Computed values

With r2SCAN+rVV10, we obtain for the TlAuBr4(1 0 0) surface (space group C2/c, #15) a surface energy γ of 0.2 J/m².
Calculations on the PdH6C4O4(1 0 -1) surface (space group P2_1/m, #11) with r2SCAN+rVV10 yield a surface energy γ of 0.1 J/m².
Calculations on the ErTi4N6(1 3 0) surface (space group Cmcm, #63) with r2SCAN meta-GGA yield a surface energy γ of 1.5 J/m².
With r2SCAN+U, we obtain for the (111) surface of Tb2NiMnO6 (space group P21/c) a surface energy γ of 1.6 J/m².